DFT results

formula, space group, functional, hole effective mass (harmonic mean over directions) [m₀]
monoclinic ordered Ga0.5Al0.5As, Cm, PBEsol, 0.157
cubic Mg3As2, Pn-3m, PBE, 0.504